Computed values

Crystal, Space group, System, Method, Remark, Result
CsRb2Au3As2, "R-3m, No. 166", -, PET-OMat-S (machine-learned potential), -, energy of formation -0.52 eV/atom
Pt3NiO8, -, "neutral Pt vacancy defect in a sheet, 36-atom simulation cell", DFT-HSE06, -, calculated widest gap near the Fermi level 1.373 eV; calculated gap between filled and empty levels 1.373 eV; largest spin moment on one atom 0.507 μB
MgLa2Al (110) surface, "Fm-3m, No. 225", 10.8-Å-thick slab, HSE12s, -, density of states within about 0.2 eV of the Fermi level 0.726 states/eV per atom
PtRh3Ni2Al6, "I4mm, No. 107", -, SevenNet-0 (machine-learned potential), -, shear modulus (Hill average) 20.63 GPa; Young's modulus (Hill average) 59.44 GPa; highest zone-centre vibration of the computed cell 335.8 cm⁻¹; energy of mixing from Rh2NiAl3 and Pt2NiAl3 in the P4/mmm structure -2.119 meV/atom; Poisson's ratio (Hill average) 0.440; longitudinal speed of sound in a polycrystal 4.874 km/s
MnFe3, "P4/mmm, No. 123", -, DFT-PBEsol, -, density of states within about 0.2 eV of the Fermi level 1.031 states/eV per atom; mean Fermi velocity 2.506 10⁵ m/s; spin polarisation near the Fermi level 41.85 %; largest spin moment on one atom 2.263 μB
La4YCu5 (110) surface, "P4/mmm, No. 123", 10.0-Å-thick slab, DFT-HSE06, -, work function 2.86 eV
Pt5Ni4 (110) surface, "I4/mmm, No. 139", 11.3-Å-thick slab, PBEsol+DMFT, -, largest lasting moment of a d shell in the paramagnet 0.543 μB; largest instantaneous moment of a d shell 1.072 μB; mass enhancement of the quasiparticles 1.786
ScPt2In, -, "slab cut parallel to the (110) plane, thickness ≈ 7 Å, Al substituted for the outermost In", optB86b-vdW, doubtful, density of states within about 0.2 eV of the Fermi level 0.366 states/eV per atom
CaNbBi2O8 (010) surface, "Cmmm, No. 65", 3.6-Å-thick slab, r2SCAN+D3(BJ)-ATM, -, surface energy 1.27 J/m2
MgCd2ZnO4, P2/m, "neutral O vacancy (next to 3 Cd, 1 Mg and 2 Zn), 32-atom cell, from the pure elements", DFT-PBEsol, -, defect formation energy 3.10 eV
Ca2Mg5Y, "I4/mmm, No. 139", -, PET-OMAD-S (machine-learned potential), -, bulk modulus 31 GPa
CsMg2Zn2As3, "Pmmm, No. 47", "neutral He at an interstitial site, 32-atom simulation cell", HISS, -, calculated widest gap near the Fermi level 1.711 eV; calculated gap between filled and empty levels 1.711 eV
FePt4PdP, "P4/mmm, No. 123", "neutral Pt-on-Pd antisite defect, 28-atom simulation cell", DFT-r2SCAN, not the ground state, density of states within about 0.4 eV of the Fermi level 0.411 states/eV per atom; spin polarisation near the Fermi level -42.89 %; net spin moment of the cell 18.39 μB; largest spin moment on one atom 3.620 μB
WMo4S4Se6, Cm, "sheet, 2 layers", r2SCAN+D3(BJ), -, cleavage energy 0.46 J/m2
thortveitite (scandium disilicate), -, "substitutional Fe on the Sc site, site fraction 1/8", DFT-HSE06, -, substitution energy 5.58 eV
Sc5SnBi4 (110) surface, "I4/m, No. 87", 6.6-Å-thick slab, DFT-r2SCAN, -, surface energy 0.82 J/m2